Computed values

PBE run on Lu2YN3 in Immm, (010) surface, 4.8 Å film finished: surface energy γ = 1.0 J/m²
WC run on N₃Ti₂Zr(101̄0) slab in P3̄m1, slab thickness = 8.0 Å (remark: doubtful: it includes the strain energy of another functional's geometry) finished: surface energy γ = 2.8 J/m²
PET-MAD-S 1.6 (machine-learned potential) run on MoTi(001) slab in P2₁/m, slab thickness = 15.2 Å finished: surface energy γ = 2.6 J/m²
SevenNet-l3i5+D3(BJ) (machine-learned potential) run on wurtzite AlN in P63mc, (10-10) surface, 13.5 Å film finished: surface energy γ = 2.6 J/m²
PBEsol run on AlAsInP(010) slab in Pm, slab thickness = 18.4 Å finished: surface energy γ = 0.7 J/m²
PBEsol run on CoFe₂Pd(001) slab in Cmcm, slab thickness = 8.1 Å finished: surface energy γ = 2.2 J/m²
PBEsol run on Li2O in Fm-3m, (111) surface, 7.9 Å film (remark: doubtful: it includes the strain energy of another functional's geometry) finished: surface energy γ = 0.6 J/m²
r2SCAN run on ZrLi in P4/nmm, (100) surface, 6.0 Å film (remark: doubtful: it includes the strain energy of another functional's geometry) finished: surface energy γ = 1.2 J/m²
PBE run on CoNi₂Pd(010) slab in C2/m, slab thickness = 7.8 Å finished: surface energy γ = 2.0 J/m²
PW91 run on low quartz (O₂Si), (101̄0) surface, slab thickness = 10.0 Å (remark: doubtful: it includes the strain energy of another functional's geometry) finished: surface energy γ = 1.9 J/m² [lab value: surface energy 1 J/m² (quartz, single crystal, (10-10) face)]
r2SCAN run on B₆Ca(110) slab in Pm3̄m, slab thickness = 14.7 Å finished: surface energy γ = 3.1 J/m²
PBE run on Al₄As₂GaP₃(100) slab in Imm2, slab thickness = 5.9 Å finished: surface energy γ = 0.8 J/m²
PET-OMAD-S (machine-learned potential) run on D0c AlPt₃(101) slab, slab thickness = 4.5 Å finished: surface energy γ = 1.7 J/m²
LDA run on BCaGeP(100) slab in P4/nmm, slab thickness = 8.0 Å (remark: doubtful: it includes the strain energy of another functional's geometry) finished: surface energy γ = 0.8 J/m²
PBEsol run on Ge2N2O in Cmc21, (010) surface, 8.7 Å film finished: surface energy γ = 1.6 J/m²
PBE run on BrCaPSr(110) slab in P4/mmm, slab thickness = 12.3 Å finished: surface energy γ = 0.3 J/m²